Calculated properties

rhombohedral In<sub>3</sub>Al<sub>2</sub>N<sub>5</sub> (R3m), Sn on the In site (site 2 of 3), sublattice concentration 1/12 by MACE-MPA-0 (machine-learned potential) => substitutional energy -0.36 eV
InGaSSe (R3m), I substituting for S (next to 3 In), 1 in 8 by SevenNet-l3i5 (machine-learned potential) (remark: doubtful: it includes the strain energy of another functional's geometry) => substitutional energy 0.33 eV
rhombohedral Si<sub>9</sub>C (R3m), N on the C site, sublattice concentration 1/4 by PET-MAD-S 1.6 (machine-learned potential) => substitutional energy -1.67 eV
monoclinic Hf<sub>4</sub>TiC<sub>2</sub>N<sub>3</sub> (Cm), Bi on the Hf site (site 2 of 4), sublattice concentration 1/12 by GGA-PBEsol => substitutional energy 8.12 eV
Al4Te2SeS, P substituting for S in a sheet, 1 in 4 by SevenNet-0 (machine-learned potential) => substitutional energy 0.92 eV
tetragonal Ti<sub>2</sub>WAl<sub>9</sub> (P4/mmm), Ta on the Ti site, sublattice concentration 1/4 by PET-OMAD-S (machine-learned potential) => substitutional energy 0.89 eV
rhombohedral silver indium telluride (AgInTe<sub>2</sub>) (R-3m), Zn on the In site, sublattice concentration 1/7 by DFT-LDA (remark: doubtful: it includes the strain energy of another functional's geometry) => substitutional energy 0.54 eV
PtPdSi2 (P21/m), Fe substituting for Pd, under -3% of biaxial strain in the (010) plane (on the ordered crystal's own axes), 1 in 8 by r²SCAN (remark: doubtful: it includes the strain energy of another functional's geometry) => substitutional energy 0.41 eV
tetragonal Pb<sub>2</sub>TeS (P4/mmm), I on the Te site, sublattice concentration 1/8 by GGA-PBE (remark: doubtful: it includes the strain energy of another functional's geometry) => substitutional energy 0.19 eV
trigonal TiV<sub>3</sub>Al<sub>2</sub>C<sub>2</sub> (P3m1), Ga on the Al site (next to 6 Al and 6 V), sublattice concentration 1/8 by AM05 (remark: doubtful: it includes the strain energy of another functional's geometry) => substitutional energy -0.11 eV
hexagonal NbW<sub>2</sub>CN<sub>2</sub> (P-6m2), Bi on the W site, ε<sub>biaxial</sub> = -2.4%, strain plane (0001) in the ordered-cell basis, doping level 1/8 by r²SCAN (remark: doubtful: it includes the strain energy of another functional's geometry) => substitutional energy 8.33 eV
trigonal SnSiC<sub>2</sub> (P3m1), Pb on the Sn site (site 2 of 3), sublattice concentration 1/9 by GGA-PBE => substitutional energy 1.67 eV
hexagonal MoSSe (P-6m2), Al on the Mo site (next to 6 S), sublattice concentration 1/8 by r2SCAN+rVV10 (remark: doubtful: it includes the strain energy of another functional's geometry) => substitutional energy 2.85 eV
hexagonal tungsten carbide (P-6m2), B on the C site, -1.5% biaxial strain in the (0001) plane, 1/18 doping by GGA-PBEsol => substitutional energy 0.88 eV
HfTa3C4 (Pm-3m), P substituting for C (next to 2 Hf and 4 Ta), 1 in 16 by GGA-PBEsol (remark: doubtful: it includes the strain energy of another functional's geometry) => substitutional energy 1.67 eV
hexagonal Ga<sub>2</sub>ScN<sub>3</sub> (P6<sub>3</sub>mc), Si on the N site (next to 3 Ga and 1 Sc), sublattice concentration 1/24 by SevenNet-l3i5 (machine-learned potential) => substitutional energy 3.60 eV
C11b Cr2Al (I4/mmm), Pb substituting for Al, 1 in 9 by GGA-PBEsol (remark: doubtful: it includes the strain energy of another functional's geometry) => substitutional energy 2.47 eV
monoclinic Rb<sub>4</sub>Pd<sub>3</sub>Ni<sub>3</sub>S<sub>8</sub> (C2), Ga on the Ni site (site 3 of 3), sublattice concentration 1/6 by r²SCAN => substitutional energy 0.85 eV
trigonal Ga<sub>2</sub>InAsSb<sub>2</sub> (P3m1), Te on the Sb site (next to 1 Ga and 3 In), sublattice concentration 1/8 by DFT-LDA (remark: doubtful: it includes the strain energy of another functional's geometry) => substitutional energy -0.10 eV
aluminum nitride (AlN), Zn on the Al site, sublattice concentration 1/24 by GGA-PBEsol => substitutional energy 4.64 eV
zinc-blende boron phosphide, Se on the P site, sublattice concentration 1/27 by GGA-PBE (remark: doubtful: it includes the strain energy of another functional's geometry) => substitutional energy 2.36 eV
hexagonal WMoS<sub>4</sub> (P-6m2), Cl on the S site (next to 3 W), sublattice concentration 1/16 by PET-OMat-S (machine-learned potential) (remark: doubtful: it includes the strain energy of another functional's geometry) => substitutional energy 0.75 eV
monoclinic MgCd<sub>4</sub>Se<sub>3</sub>Te<sub>2</sub> (Cm), Li on the Cd site (site 4 of 4), sublattice concentration 1/12 by GGA-PBE (remark: doubtful: it includes the strain energy of another functional's geometry) => substitutional energy -0.14 eV
orthorhombic Mg<sub>5</sub>ZnO<sub>6</sub> (Cmmm), Bi on the Mg site (site 2 of 3), sublattice concentration 1/10 by vdW-DF-cx (remark: doubtful: it includes the strain energy of another functional's geometry) => substitutional energy 7.91 eV